Computed values

| Compound | Symmetry | System | Method | Result |
|---|---|---|---|---|
| SnBiAgSeS₂ | P3m1 | - | r²SCAN+rVV10 | elastic shear modulus 18 GPa; tensile modulus 48 GPa |
| MnCoAs | F-43m | (331) surface | r²SCAN | surface energy γ 1.6 J m-2 |